Calculated properties

compound; space group; functional; result
In2Ni6N; P4/mmm, tetragonal; r²SCAN; "number of electrons in occupied 2p states per N atom 4.3; N 2p-band center vs. E_F (occupied states) -6.75 eV"
V3Te4Se2; C2/m, monoclinic; r2SCAN+rVV10; "number of electrons in occupied 4p states per Se atom 4.5; Se 4p-band center vs. E_F (occupied states) -3.16 eV"
Ti4FeRu; Amm2; r²SCAN; "number of electrons in occupied 3d states per Ti atom 2.9; Ti 3d-band center vs. E_F (occupied states) -1.75 eV; number of electrons in occupied 3d states per Fe atom 6.9; Fe 3d-band center vs. E_F (occupied states) -1.84 eV; number of electrons in occupied 4d states per Ru atom 7.4; Ru 4d-band center vs. E_F (occupied states) -2.92 eV"
KV3O6(SeO3)2; P63; r²SCAN; "number of electrons in occupied 2p states per O atom 4.8; occupied O 2p band center relative to the valence band maximum -2.47 eV"